First-principles data

β-Si3N4(0001) with surface densities of 6.0 nm⁻² for NH2 and 6.0 nm⁻² for NH, band of the wag of NH2 bonded to Hf and Si (mixed with the twist of NH2 bonded to Hf and Si; the highest in wavenumber of 3 such; one mode per cell) at the reacting site before the step N-H* + N-HfCl3* → (N)2HfCl2* + HCl (earlier: HfCl4 binds at N-H and loses Cl as HCl), cell covering 1.5 square nanometres by PBEsol (remark: not checked against measurements) -> IR intensity per cell with the field normal to the surface 50 km/mol
(101)-oriented alpha-cristobalite SiO2 with 4.9 Q3 Si-OH surface sites per nm², band of the C-H stretch of CH bonded to two O (one mode per cell) at the reacting site after the step O-HfCl3* + HCOOH → O-HfCl2(O2CH)* + HCl (earlier: HfCl4 binds at O-H and loses Cl as HCl), cell covering 1.6 square nanometres by PBEsol (remark: not checked against measurements; another conformer than in r2SCAN+rVV10; the product may have lower forms) -> IR intensity per cell with the field normal to the surface 2.9 km/mol
hydroxylated α-Al2O3(0001), with 15.3 bridging OH per nm², band of the O-H stretch of weakly hydrogen-bonded OH bonded to two Al (the higher in wavenumber of 2 such; 2 modes per cell) at the reacting site after the step Ru(chd)(CO)3 → Ru(chd)(CO)2* + CO (chd = 1,3-cyclohexadiene), 1.4 nm² cell by r²SCAN+rVV10 (remark: not checked against measurements; the product may have lower forms) -> IR intensity per cell with the field normal to the surface 59 km/mol
clean Rh(111), band of the in-plane vibration of H bonded to three Rh (8 modes per cell) at the reacting site after the step SiH3* → SiH2* + H* (earlier: SiH4 dissociates at its bond to H), cell covering 1.0 square nanometres by r²SCAN+rVV10 (remark: not checked against measurements; two H had left the Si atom beforehand, which the equation doesn't show; the product may have lower forms) -> IR intensity per cell with the field normal to the surface 0.6 km/mol
bare GaN(10-10), band of the Ga-N stretch of N bonded to three Ga and Hf (mixed with the antisymmetric Hf-N stretch of N bonded to three Ga and Hf; symmetric Ga-N stretch of N bonded to three Ga and Hf; the lower in wavenumber of 2 such; one mode per cell) at the reacting site after the step HfCl4 → HfCl3* + Cl*, 1.0 nm² cell by rev-vdW-DF2 (remark: not checked against measurements; the product may have lower forms) -> IR intensity per cell with the field normal to the surface 0.9 km/mol
bare Mo(110), band of the antisymmetric Mo-N stretch of N bonded to two C and two Mo (mixed with the skeletal bend at N bonded to two C and two Mo; one mode per cell) at the reacting site before the step NMe2* → NMe* + CH3* (earlier: NMe2 is adsorbed alone), 1.1 nm² cell by r²SCAN+rVV10 (remark: not checked against measurements) -> IR intensity per cell with the field normal to the surface 0.0 km/mol
(10-10) face of AlN whose topmost Al atoms each carry one NH2 and whose topmost N atoms each carry one H, band of the rock of NH2 bonded to Al and Hf (mixed with the antisymmetric Al-N stretch of NH bonded to three Al; one mode per cell) at the reacting site after the step N-H* + N-Hf(NH2)3* → (N)2Hf(NH2)2* + NH3 (earlier: HfCl4 binds at N-H and loses Cl as HCl, then NH3 replaces the grafted group's Cl with NH2, releasing HCl (three times)), cell covering 0.9 square nanometres by PBEsol (remark: not checked against measurements; the product may have lower forms) -> IR intensity per cell with the field normal to the surface 0.1 km/mol
amorphous InGaZnO4 surface model (OH coverage = 6.9 nm⁻²), band of the torsion of CH3 bonded to C (mixed with the skeletal bend at N bonded to two C and Si; one mode per cell) at the reacting site before the step O-H* + O-SiH2(NEt2)* → (O)2SiH2* + HNEt2 (earlier: SiH2(NEt2)2 binds at O-H and loses NEt2 as HNEt2), cell covering 1.2 square nanometres by rev-vdW-DF2 (remark: not checked against measurements; one small patch, and a learned potential made the glass) -> IR intensity per cell with the field normal to the surface 0.0 km/mol
clean Ru(0001), band of the wag of H bonded to B and Ru (the higher in wavenumber of 2 such; one mode per cell) at the reacting site after the step BH3 → BH2* + H*, cell covering 1.0 square nanometres by rev-vdW-DF2 (remark: not checked against measurements; the product may have lower forms) -> IR intensity per cell with the field normal to the surface 0.1 km/mol
H–Si(100)(2×1) with one Si–H bond per dimer atom, band of the rock of CH3 bonded to C (mixed with the skeletal bend at C bonded to two C and O; 8 modes per cell) at the reacting site after the step Si-H* + Ir(acac)3 → Si-Ir(acac)2* + Hacac, cell covering 1.2 square nanometres by r²SCAN+rVV10 (remark: not checked against measurements; the product may have lower forms) -> IR intensity per cell with the field normal to the surface 11 km/mol
bare Ir(111), band of the rock of CH3 bonded to Si (the 3rd highest in wavenumber of 3 such; one mode per cell) at the reacting site before the step SiMe3* → SiMe2* + Me* (earlier: SiMe3(NMe2) dissociates at its bond to NMe2), 1.0 nm² cell by rev-vdW-DF2 (remark: not checked against measurements) -> IR intensity per cell with the field normal to the surface 0.0 km/mol
bare Ta(110), band of the bend of CH bonded to two C and two Ta (mixed with the skeletal bend at CH bonded to two C and two Ta; the 8th highest in wavenumber of 9 such; one mode per cell) at the reacting site after the step RuCp2 → Ru(C5H5)* + C5H5*, 1.2 nm² cell by PBEsol (remark: not checked against measurements; the product may have lower forms) -> IR intensity per cell with the field normal to the surface 1.6 km/mol